Computed values

Q: What does GGA-PBE give for BN$_{3}$Sc$_{2}$ [P3m1] (remark: doubtful: it includes the strain energy of another functional's geometry)?
A: The formation enthalpy is -0.90 eV/atom.

Q: What does PET-MAD-S 1.6 (machine-learned potential) give for As$_{4}$InSc$_{2}$Y [I4/mmm]?
A: The formation enthalpy is -1.19 eV/atom.

Task: estimate the WC result for ordered MgS$_{0.5}$Se$_{0.5}$ [P4/mmm] (+1.5% uniaxial strain along [110]).
Answer: effective mass of electrons 0.31 m_0

Task: estimate the GGA-PBEsol result for Al$_{12}$CuRu [Amm2].
Answer: lattice constant a 8.818 Å, lattice constant b 7.507 Å, lattice parameter c 6.606 Å, crystal density 3.709 g/cc, average distance from each atom to its closest neighbor 2.558 Å and shortest Ru nearest-neighbour distance 2.498 Å

Task: estimate the GGA-PBEsol result for GeSiO4 [Pc] (+0.5% uniaxial strain along [010]).
Answer: calculated band gap 4.17 eV

Task: estimate the GGA-PBE result for GaInPSb [Pmm2].
Answer: polycrystalline shear modulus in the Voigt-Reuss-Hill approximation 28.77 GPa, Young's modulus (Voigt–Reuss–Hill average) 72.51 GPa, Poisson's ratio (Voigt–Reuss–Hill average) 0.260, Vickers hardness H$_{V}$ from an empirical formula 4.344 GPa, polycrystalline longitudinal sound velocity 4.222 km/s and speed of sound (shear waves, polycrystal) 2.403 km/s

Task: estimate the PBE+U result for F$_{4}$MnNa$_{2}$O [Cmc2$_{1}$].
Answer: lattice constant a 3.713 Å, lattice constant b 11.44 Å and lattice parameter c 10.72 Å

Q: What does DFT-LDA give for AsHg$_{2}$RbSe [I$\bar{4}$m2]?
A: The cell volume per atom is 32.3 A^3/atom.